With MACE-MPA-0 (machine-learned potential), we obtain for Ga2Al2AsP3 (Pm) an energy of mixing from GaAlAs2 and GaAlP2 in the Pmc21 structure of 3.655 meV/atom.